DFT results

Compound & Symmetry & System & Method & Result \\
\hline
LiCu$_3$O$_2$ & R$\bar{3}$m & - & HSE06 hybrid DFT & calculated bandgap energy 2.63 eV \\
Pb$_2$ZrHfO$_6$ & Fm$\bar{3}$m & - & PBE+rVV10L & calculated E$_g$^dir 2.389 eV \\
ordered Sc$_{0.8}$Ga$_{0.2}$N & R$\bar{3}$m & - & DFT-LDA & mass density 5.024 g/cc; average distance from each atom to its closest neighbor 2.187 angstrom; lattice parameter along the a axis 3.117 angstrom; c 37.68 angstrom; ⟨d⟩ from the Ga site to its 6 NNs 2.144 angstrom \\
HfNiGeSi & Pmn2$_1$ & +2.4% biaxial strain in the (010) plane & DFT (PBEsol) & lattice parameter along the a axis 3.972 angstrom; b lattice parameter 5.572 angstrom; c 5.416 angstrom; mass density 9.361 g/cc; average distance from each atom to its closest neighbor 2.467 angstrom; min. Ni–1NN distance 2.359 angstrom \\